Computed values

At the transition-state theory on HSE06-D3(BJ)//r2SCAN+rVV10 level, the reaction [C2F3O2]* + HfCl4 → Cl* + [C2F3O2]HfCl3 at a full inhibitor layer of CF3COOH (bound by CF3COOH + OH* → C2O2F3* + H2O; 3.4 per nm²) on amorphous SiO2 surface with an OH density of 4.1 nm⁻² (1.45 nm² supercell, gas pressure 10 Pa) (remark: not checked against measurements; an unconfirmed saddle; one patch of a glass that a learned potential made; the slab has a lower form; with estimated vibrations) shows a base-10 logarithm of the per-site net rate in s⁻¹ at 150 °C, assuming no competing reactions of -9.8, a base-10 logarithm of the per-site net rate in s⁻¹ at 250 °C, assuming no competing reactions of -8.1 and a base-10 logarithm of the per-site net rate in s⁻¹ at 350 °C, assuming no competing reactions of -6.9.